crystal; space group; functional; softest optical mode frequency at q = 0 (negative if unstable) [cm⁻¹]
boron arsenide; P6_3/mmc; r²SCAN+rVV10; 27.63